Simulation summary

At the PBEsol on HSE06 geometries level, Cu on Zn's site next to a vacancy of O in wurtzite ZnO [P63mc] (charge 0, spin 1/2, about Cs symmetry, nucleus: Zn with 3 O at 2.01 Å, 3.03 Å from the atom with the most spin, mean of 2 alike) (remark: this charge is never the stable one; not a gapped ground state in this method; the isotropic part lacks core polarization) shows an isotropic ⁶⁷Zn hyperfine coupling a of 35.9 MHz and an axial ⁶⁷Zn hyperfine coupling b (A∥ = a + 2b) of -0.98 MHz.